DFT results

Within PET-MAD-S 1.6+D3(BJ) (machine-learned potential), tetragonal Sn₂CdMgF₁₂ (I4/mmm) (remark: doubtful: the cell and its end members may not have kept one structure) is found to have an energy relative to the composition-weighted average of MgSnF₆ and CdSnF₆ in their P4/mmm forms of -5.145 meV per atom.